Computed values

rhombohedral Sb2Te3, Co_i defect by r²SCAN+rVV10 (remark: this charge state isn't settled) -> shortest Co–Te bond length, q = +1 2.77 Å, shortest Co–Sb bond length, q = -1 2.50 Å